Simulation summary

Crystal	System	Method	Remark	Result
α-quartz SiO2	carbon–oxygen complex (C(Si)–O(i)), charge 0, C1 symmetry, local vibrational mode: the 4th highest of 5, in a phonon gap	r²SCAN	its lab check passed, but had no case like this	wave number within the harmonic approximation 930 1/cm; harmonic frequency with ¹³C substituted for ¹²C at the defect C atom 922 1/cm; harmonic frequency ω with the defect oxygen atom labeled as ¹⁸O instead of ¹⁶O 928 1/cm
otherwise H-terminated Si(111)	band of the Si-P stretch of PH2 bonded to Si (mixed with the motion of the slab's own bonds; one mode per cell) at the reacting site after the step PH3(g) → PH2* + H* (at two neighbouring top atoms (bare Si and bare Si)), cell area 1.2 nm²	r2SCAN+rVV10	the product may have lower forms	wave number (harmonic) 460 1/cm; harmonic wavenumber ν̃ of the deuterated analogue (D instead of H) 447 1/cm